Computed values

| Compound | Space group | System | Functional | Remark | Average rate of phonon scattering by defects at 0.5 THz [ns⁻¹] | Average rate of phonon scattering by defects at 1 THz [ns⁻¹] | Average rate of phonon scattering by defects at 1.5 THz [ns⁻¹] | Average rate of phonon scattering by defects at 2 THz [ns⁻¹] | Average rate of phonon scattering by defects at 3 THz [ns⁻¹] | Average rate of phonon scattering by defects at 4 THz [ns⁻¹] |
|---|---|---|---|---|---|---|---|---|---|---|
| B3 AlAs | - | Ge-for-As substitution ($\mathrm{Ge_{As}}$), net charge -1 per defect, number density 1 x 10^20/cm^3, scattering by free charge carriers excluded | r2SCAN + T-matrix and Boltzmann transport | this method missed its lab check on dopants that give free carriers; the defect's scattering is probably a little low; the change in the bonds probably reaches beyond the atoms calculated | 0.0014 | 0.024 | 0.13 | 0.61 | 15 | 12 |
| diamond-cubic Ge | Fd-3m | Zn on Ge's site, charge -2, no free-carrier scattering, 1e20 defects/cm³ | HSE06 (partly with r2SCAN force constants) + T-matrix and Boltzmann transport | the same calculation in r2SCAN missed its lab check on dopants that give free carriers | 0.025 | 0.45 | 3.3 | 45 | 37 | 9.8 |